Computed values

OH-terminated α-cristobalite SiO₂(101) bearing 4.9 single Si–OH groups per square nanometer, C atom (in C4H10GaO3; bonded to 3 H and C; one of 2 alike) of the adsorbed product of the step O-GaEt2* + O3 → O-GaEt(OOOEt)* (earlier: GaEt3 binds at O-H and loses Et as C2H6), adsorbed at a surface density of 0.61 × 10¹⁴ per cm²
functional: r²SCAN+rVV10
remark: the product may have lower forms
length of the C–H bond: 1.09 angstrom
interatomic distance between bonded C atoms: 1.51 angstrom
z coordinate relative to the highest non-hydrogen atom of the slab without adsorbate: 1.8 angstrom